Calculated properties

With DFT (r2SCAN), we obtain for InGa3AlP5 [R3m] (on the lattice of InGa3AlAs5) a frequency of the lowest Γ-point optical mode (negative values denote imaginary frequencies) of 52.13 1/cm. With hybrid DFT (HSE06), we obtain for CuCdAlS3 [Cm, no. 8] a frequency of the lowest Γ-point optical mode (negative values denote imaginary frequencies) of 61.85 1/cm.